Calculated properties

At the GGA-PBEsol level, GaBSb₂ (space group P-4m2) (remark: without LO-TO splitting) shows a top zone-centre optical mode of 519 cm^-1.